First-principles data

optB86b-vdW on r²SCAN geometries run on trigonal Ta2C (P-3m1), In impurity, rich limits set by the pure elements or spontaneous vacancies, ignoring other compounds (remark: the same calculation in r2SCAN missed its lab check) finished: equilibrium activation energy Q for diffusion via Ta vacancies in the Ta-rich limit, measured from its lowest-energy site = 8.33 eV, equilibrium activation energy Q for diffusion via Ta vacancies in the C-rich limit, measured from its lowest-energy site = 7.33 eV